At the optB88-vdW//r2SCAN+rVV10 level, the reaction Mo(NtBu)2(NMe2)* + H2 → MoH(NtBu)(NHtBu)(NMe2)* on methylated amorphous SiO2 (a model of SiOCH), with 2.8 Si-CH3 and 1.4 OH per nm², carrying the product of O-H* + Mo(NtBu)2(NMe2)2 → O-Mo(NtBu)2(NMe2)* + HNMe2 (slab cell with a surface area of 1.45 nm²) (remark: not checked against measurements; one patch of a glass that a learned potential made; the reference surface relaxed to a lower form; the slab may have a lower form) shows an activation barrier (from the adsorbed state) of 1.57 eV, a transition-state energy (relative to the separated reactants) of 1.49 eV and a reaction energy (from the separated reactants to the adsorbed products) of -0.01 eV.